Mg3CdTe4 in P-43m, interstitial Ti, an ordered alloy by r2SCAN+rVV10 -> nearest-neighbour distance d_NN of Ti (neighbour: Te), charge +3 2.72 Å, nearest-neighbour distance d_NN of Ti (neighbour: Te), charge +2 3.06 Å, nearest-neighbour distance d_NN of Ti (neighbour: Cd), charge +1 2.94 Å, nearest-neighbour distance d_NN of Ti (neighbour: Cd), charge 0 2.69 Å